1. GeTa2O6 (Cc), As_Ge: r²SCAN with HSE06 band edges unpaired-spin count for q = +1 0.00, unpaired-spin count for q = 0 1, unpaired-spin count for q = -1 0.00
2. strontium thiocyanate (C2/c), Li_Sr: r²SCAN with HSE06 band edges (remark: further charges may be stable) unpaired-spin count for q = 0 1, unpaired-spin count for q = -1 0.00
3. MgPSeS2 (C2/m), V_Se: r²SCAN+rVV10 with HSE06 band edges (remark: further charges may be stable) unpaired-spin count for q = +1 1, unpaired-spin count for q = 0 0.00
4. SrSb2F12 (P-1), Cr_Sb: r²SCAN+rVV10 with HSE06 band edges unpaired-spin count for q = +1 0.00, unpaired-spin count for q = 0 1, unpaired-spin count for q = -1 2, unpaired-spin count for q = -2 3
5. Ba4B2ON4 (Cmce), O_N: r²SCAN with HSE06 band edges unpaired-spin count for q = +1 0.00, unpaired-spin count for q = 0 1, unpaired-spin count for q = -1 0.00
6. Al2CS (I-42d), S_i: r²SCAN with HSE06 band edges unpaired-spin count for q = +1 1, unpaired-spin count for q = 0 0.00
7. TlCuThSe3 (Cmcm), H_i: r²SCAN+rVV10 with HSE06 band edges unpaired-spin count for q = +1 0.00, unpaired-spin count for q = 0 1, unpaired-spin count for q = -1 0.00
8. Ag2MgSnS4 (I-4), Ag_Mg: r²SCAN with HSE06 band edges (remark: further charges may be stable) unpaired-spin count for q = 0 1, unpaired-spin count for q = -1 0.00
9. YVO4 (I41/amd), Y on V's site: r²SCAN with HSE06 band edges unpaired-spin count for q = +4 0.00, unpaired-spin count for q = +2 2, unpaired-spin count for q = +1 1, unpaired-spin count for q = 0 0.00, unpaired-spin count for q = -2 0.00
10. HfO2 (Pca21), Ce on Hf's site: r²SCAN with HSE06 band edges (remark: further charges may be stable) unpaired-spin count for q = 0 0.00, unpaired-spin count for q = -1 1
11. DyPSe3S (P-1), N_S: r²SCAN+rVV10 with HSE06 band edges unpaired-spin count for q = +1 0.00, unpaired-spin count for q = 0 1, unpaired-spin count for q = -1 0.00
12. NaYRuH6 (F-43m), Zr_Y: r²SCAN with HSE06 band edges unpaired-spin count for q = +1 0.00, unpaired-spin count for q = 0 1